Computed values

K2CoO3 (C2/m, no. 12)
functional: hybrid DFT (HSE06)
average volume per atom: 17.5 Å³ per atom

AgAsS2 (Cc, no. 9)
functional: DFT-PBE
calculated density: 4.35 g/cm3
E_compound − E_competing phases: 35 meV atom⁻¹
cohesion energy: 3.00 eV/atom
lab value: AgAsS2 (smithite, C2/c): density 4.926 g/cm³ (calculated from measured cell, X-ray)